[dielectric-dependent r2SCAN hybrid on r2SCAN geometries] SiC (P6₃mc), N on C's site at the Si core of the basal 90° Shockley partial, 4H polytype, Burgers vector 1/3⟨1-100⟩, line along ⟨11-20⟩, glide plane (0001), core structure: glide set, with the single-period reconstruction, one defect per 12.3 Å of line (remark: the same calculation in r2SCAN missed its lab check in Si; the clean core has a lower form, which was corrected for): segregation energy to the dislocation for charge state +1, sign chosen so that positive means attraction = 0.27 eV